DFT results

r²SCAN predicts that orthorhombic NaOH (remark: doubtful) has a shortest bond length from Na to its first coordination sphere of 2.275 angstrom.